{"formula": "first transition state in the aqueous cleavage of the Si-C bond of Si(OH)3-CH2Si(OH)3 (a cluster model of SiC or SiCO) by HF", "case": "3 further explicit waters, etchant at 1 mol/L, associative path; at this point: Si-F forms and H transfer", "xc": "B3LYP-D4/C-PCM", "Si–C_LG distance (LG: leaving group) [Å]": 1.868, "magnitude of the imaginary frequency ν‡ [cm-1]": 166, "r(Si–F, forming) [Å]": 2.117, "angle between the incoming and leaving groups at the reaction center [°]": 86}
{"formula": "pre-reaction complex of the gas-phase silylation Ta(CH3)3Cl2 + Si2H6 → Ta(SiH3)(CH3)2Cl2 + SiH3CH3", "case": "singlet", "xc": "ωB97X-D3(BJ)", "r_Si–C (bond formed during the reaction) [Å]": 4.00, "Mayer bond order of the Si–C bond formed in the reaction": 0.00}
{"formula": "homogeneous gas-phase protolytic reaction between SiHCl2CH3 and HCl producing SiHCl3 and CH4", "xc": "ωB97X-D3(BJ)", "distance between the Si and C atoms of the reacting bond in the first reactant [Å]": 1.85, "Mayer bond order (MBO) of the reactive Si–C bond in the first reactant": 1.15, "Hirshfeld stockholder charge of the first reactant's silicon atom [e]": 0.36, "length of the hydrogen–chlorine bond that reacts in the second reactant [Å]": 1.28, "second-reactant Mayer bond order for the H–Cl bond that undergoes reaction": 0.99}
{"formula": "transition state of the gas-phase reaction HfCp2Cl2 + cyclo[OSiH2OSiH2OSiH2] → Hf(OSiH2OSiH2OSiH2(cyclo[CHCHCHCHCH]))CpCl2", "case": "singlet path; second reactant: a molecular model of a siloxane ring of three Si; surface modeled: silica", "xc": "ωB97X-D3(BJ)", "remark": "another of the model's groups binds in the highest saddle, which may lie too low", "length of the developing silicon–carbon bond [Å]": 2.36, "Mayer bond order between the bond-forming Si and C atoms": 0.35}
{"formula": "SiH2(CH3)(N(CH3)2) + GaH(CH3)2 product channel of the gas-phase SiH3N(CH3)2 + Ga(CH3)3 reaction", "xc": "ωB97X-D3(BJ)", "Si–C internuclear separation for the new bond in the first-listed product [Å]": 1.87, "Mayer bond order of the new Si-C bond in the first product": 1.10, "Hirshfeld partial charge on the Si atom of the first product [e]": 0.36, "d(Ga–H) of the new bond in the second product [Å]": 1.58, "Mayer bond order (MBO) of the newly formed Ga–H bond in the second product": 0.94, "Hirshfeld charge on Ga in the second product [e]": 0.47}
{"formula": "the transition state of the gas-phase protolysis Si(CH3)4 + N2H4 → Si(CH3)3(NHNH2) + CH4", "case": "singlet path", "xc": "ωB97X-D3(BJ)", "Si-C distance (breaking bond) [Å]": 2.49, "Mayer bond order of the scissile silicon–carbon bond": 0.52, "H-N distance (breaking bond) [Å]": 1.11, "Mayer bond order of the scissile hydrogen–nitrogen bond": 0.66, "length of the developing silicon–nitrogen bond [Å]": 1.90, "Mayer bond order between the bond-forming Si and N atoms": 0.75}
{"formula": "gas-phase formation of SiCl(CH2CH3)3 and Zn(C2H5)(CH3) from SiCl(CH2CH3)2(CH3) and Zn(C2H5)2 via ligand exchange", "xc": "ωB97X-D3(BJ)", "Si–C internuclear separation for the new bond in the first-listed product [Å]": 1.87, "Mayer bond order of the new Si-C bond in the first product": 1.10, "Hirshfeld partial charge on the Si atom of the first product [e]": 0.37, "d(Zn–C) of the new bond in the second product [Å]": 1.94, "Mayer bond order (MBO) of the newly formed Zn–C bond in the second product": 1.01, "Hirshfeld charge on Zn in the second product [e]": 0.48}
{"formula": "intermediate in the aqueous cleavage of the Si-C bond of SiF3-CH2SiH3 (a cluster model of SiC or SiCO) by HF with H3O⁺", "case": "3 further explicit waters, etchant at 1 mol/L, its parts already together, associative path; at this point: adduct", "xc": "B3LYP-D4/C-PCM", "Si–C_LG distance (LG: leaving group) [Å]": 1.849}